First-principles data

1. B2H6/Cu(100), clean surface, molecular adsorption, coverage 0.99 nm⁻²: r²SCAN+rVV10 shortest bond length between an B atom of the adsorbate and an Cu atom of the surface 2.54 angstrom, shortest bond length between an H atom of the adsorbate and an Cu atom of the surface 1.85 angstrom, largest change in d(B–H) from the free to the adsorbed molecule 0.032 angstrom